Simulation summary

Calculations on the Sc<sub>2</sub>AgGa<sub>2</sub> (010) surface (C2/m) (4.2 Å film) with r2SCAN meta-GGA yield a ⟨d<sub>NN</sub>⟩ of 2.667 Å, a slab thickness between the outermost nuclei of 2.545 Å and a closest atom–atom distance of 2.548 Å.

With r2SCAN-L, we obtain for Ge-site As (9-fold site) in Sc<sub>3</sub>Pd<sub>2</sub>Ge<sub>4</sub> (C2/m) (1 in 12) an average DOS within approximately ±0.4 eV of the Fermi level of 0.364 states/eV per atom.

Calculations on the Sr<sub>2</sub>ZnNBi (010) surface (P2<sub>1</sub>/m) (8.4 Å film) with HISS yield an ionization potential (IP) of 3.90 eV.

Calculations on Hf-site Ta in HfZr<sub>2</sub>S<sub>6</sub> (R-3) (1 in 4) with vdW-DF (remark: doubtful: it includes the strain energy of another functional's geometry) yield a substitutional energy of 2.20 eV.

Measurements on Co (P63/mmc) find an ordered moment of 1.72 μB (for Co, 0 K, neutron diffraction). With DFT-LDA, we obtain for hcp Co (P63/mmc) an average DOS within approximately ±0.4 eV of the Fermi level of 1.187 states/eV per atom, a spin polarization near the Fermi level of -29.83 % and a largest atomic spin magnetic moment of 1.548 μ_B.

With r2SCAN meta-GGA, we obtain for neutral interstitial Sn in SnSi<sub>8</sub>C (P1) (30-atom cell) a computed ε(lowest unoccupied) − ε(highest occupied) of 0.000 eV.

With r2SCAN+D3(BJ)-ATM, we obtain for a neutral interstitial O atom in Ti<sub>2</sub>In<sub>2</sub>N (R-3m) (35-atom cell) an average DOS within approximately ±0.4 eV of the Fermi level of 0.486 states/eV per atom.

Calculations on the SrMgZn (101) surface (P4/nmm) (7.9 Å film) with r2SCAN meta-GGA yield a surface energy σ of 0.75 J/m2.

Calculations on a neutral Al vacancy (site 3 of 3) in GaAl4B3P8 (Cm) (32-atom cell, from the pure elements) with MACE-MPA-0+D3(BJ) (machine-learned potential) (remark: doubtful: the cell, or its vacuum, may be too small for this result) yield a formation energy of 2.31 eV.

With DFT (PBEsol), we obtain for Eu<sub>2</sub>CoRu<sub>3</sub>Si<sub>4</sub> (C222) an average nearest-neighbor distance around Co (CN = 4) of 2.305 Å.

Calculations on the Pd<sub>2</sub>AgSb (110) surface (Fm-3m) (4.6 Å film) with DFT (PBEsol) yield a work function of 4.50 eV.

With DFT (PBEsol), we obtain for a (100) film of MgHf2Ni2 (about 7 Å thick (on the ordered crystal's own axes), with Zr for the outermost Hf) a ⟨d<sub>NN</sub>⟩ of 2.551 Å, a thickness d from the bottommost to the topmost atom of 5.742 Å and a nearest-neighbour distance from a substitution site to the rest of the slab of 2.521 Å.